Calculated properties

Formula; Space group; Functional; Remark; Energy of mixing from PdSe and PdTe in the P63/mmc structure [meV/atom]
Pd2TeSe; P-6m2; AM05; doubtful: it includes the strain energy of another functional's geometry; 10.71